formula & case & functional & remark & result \\
\hline
pristine Mo(110) & band of the in-plane vibration of H bonded to three Mo (mixed with the up-and-down vibration of H bonded to three Mo; 2 modes per cell) at the reacting site after the step NH3 → NH2* + H* (NH3 dissociates at a bond to H), 1.1 nm² cell & rev-vdW-DF2 & such values missed their lab check in r2SCAN+rVV10; the product may have lower forms & intensity-weighted mean harmonic frequency 785 cm⁻¹ \\
bare ruthenium(0001) versus amorphous SiO$_2$, OH coverage 4.1 nm⁻² & initial uptake of tricarbonyl(trimethylenemethane)ruthenium after the inhibitor 1,3-dimethylimidazol-2-ylidene (100 Pa; a full layer wherever it stays), precursor at 10 Pa & transition-state theory on rev-vdW-DF2//r²SCAN+rVV10 (no better than guessing on published processes) & this method missed its lab check on sticking probabilities; first steps on ideal surfaces, not a film's selectivity; one patch of a glass that a learned potential made; the limits are for a further step that takes 1 s or no time; the reference surface relaxed to a lower form; the slab has a lower form; this approach missed its lab check on selectivity; uptake on Ru(0001) may be too low; uptake on SiO2 may be too high & lower bound on the base-10 logarithm of the uptake rate on Ru(0001) relative to SiO$_2$ at 150 °C -36.2; lower bound on the base-10 logarithm of the uptake rate on Ru(0001) relative to SiO$_2$ at 250 °C -29.2; lower bound on the base-10 logarithm of the uptake rate on Ru(0001) relative to SiO$_2$ at 350 °C -28.1; upper bound on log10 of the uptake-rate ratio, Ru(0001) to SiO$_2$, at 150 °C -34.3; upper bound on log10 of the uptake-rate ratio, Ru(0001) to SiO$_2$, at 250 °C -25.4; upper bound on log10 of the uptake-rate ratio, Ru(0001) to SiO$_2$, at 350 °C -24.1 \\
antipolar orthorhombic (Pbca) Hf0.5Zr0.5O2 with Ge on 6.25% of the cation sites & clamped to the polar phase's (111) plane at -2% biaxial strain, in its own lowest orientation, one quasi-random Hf15Zr15Ge2O64 cell & LDA & not checked against measurements & relative energy with respect to the ferroelectric Pca2_1 film -17.2 meV per formula unit \\
vitreous Hf$_2$Si$_2$O$_5$N$_2$ & reaction Si-O + H2O → Si-OH + H-O of one molecule with one Si-O bond, at one 1.59 Å bond picked as typical, with the attacked Si bonded to 3 O and 1 N, and the leaving O to 2 Si at an angle of 171° to the bond, with the molecule beside it, before it reacts & r²SCAN+rVV10 & a learned potential made the glass; other bonds change too & Si(attacked)–O(leaving) distance 1.59 angstrom; d(Si–O) between the attacked atom and the O from the molecule 4.54 angstrom; distance between the O of the molecule and the transferred H 1.03 angstrom; distance d(O–H) between the leaving and transferred atoms 3.25 angstrom \\